Calculated properties

We ran PET-OMAD, Reuss's bound at 300 K (on a structure that the potential relaxed and DFT didn't) on hexagonal ZrP (zirconium monophosphide) in P6$_{3}$/mmc and found that its Reuss-averaged bulk modulus B$_{R}$ at 300 K (ML potential) is 129 GPa. When tetragonal Mg$_{4}$Pd$_{2}$Cu$_{3}$In in P4/mmm is calculated with a learned potential, Reuss's bound at 300 K, on a structure that the potential relaxed and DFT didn't, the Reuss-averaged bulk modulus B$_{R}$ at 300 K (ML potential) is 80.2 GPa. When trigonal Li$_{2}$MnZr$_{2}$Br$_{12}$ in P-31m is calculated with a learned potential, Reuss's bound at 300 K, on a structure that the potential relaxed and DFT didn't, the Reuss-averaged bulk modulus B$_{R}$ at 300 K (ML potential) is 15.9 GPa. When tetragonal LaIr$_{6}$CuGa$_{9}$ in I4mm is calculated with a learned potential, Reuss's bound at 300 K, on a structure that the potential relaxed and DFT didn't, the Reuss-averaged bulk modulus B$_{R}$ at 300 K (ML potential) is 156.2 GPa. We ran a learned potential, Reuss's bound at 300 K, on a structure that the potential relaxed and DFT didn't on orthorhombic MoMn$_{2}$B in Cmcm and found that its Reuss-averaged bulk modulus B$_{R}$ at 300 K (ML potential) is 230.1 GPa. When hexagonal Zr$_{3}$S in P-6m2 is calculated with PET-OMAD, Reuss's bound at 300 K (on a structure that the potential relaxed and DFT didn't), the Reuss-averaged bulk modulus B$_{R}$ at 300 K (ML potential) is 97 GPa. When AlRhTa2O8 in Imm2 is calculated with a learned potential, Reuss's bound at 300 K, on a structure that the potential relaxed and DFT didn't, the Reuss-averaged bulk modulus B$_{R}$ at 300 K (ML potential) is 238.8 GPa. When orthorhombic K$_{3}$ScB$_{2}$O$_{6}$ in Pnnm is calculated with a learned potential, Reuss's bound at 300 K, on a structure that the potential relaxed and DFT didn't, the Reuss-averaged bulk modulus B$_{R}$ at 300 K (ML potential) is 79.2 GPa. When orthorhombic CaCN$_{2}$ (calcium carbodiimide) in Pnnm is calculated with a learned potential, Reuss's bound at 300 K, on a structure that the potential relaxed and DFT didn't, the Reuss-averaged bulk modulus B$_{R}$ at 300 K (ML potential) is 68.1 GPa.